Crystal, Space group, Functional, Film extinction coefficient at 248 nm, Film refractive index at 248 nm
rhombohedral germanium(II) selenide, "R3m, No. 160", "r2SCAN+D4 with the gap of HSE06, with independent particles", 2.86, 1.59
Li2Fe3WO8, "C2, No. 5", "r2SCAN+U with the gap of HSE06, with independent particles", 0.80, 2.43
shandite Ni3Sn2S2, -, "r2SCAN+rVV10, with independent particles", 1.83, 2.18
Fe3Co7, "C2/m, No. 12", "r2SCAN, with independent particles", 2.42, 0.95
Sr3Pd2Bi3, Cmcm, "r2SCAN+rVV10, with independent particles", 1.93, 1.77
Hf4PdCu, "Cmmm, No. 65", "r2SCAN, with independent particles", 2.08, 2.14
Sc5Al3, C2/m, "r2SCAN, with independent particles", 1.46, 2.13
La3SnTe2, "C2/c, No. 15", "r2SCAN+rVV10, with independent particles", 2.06, 2.06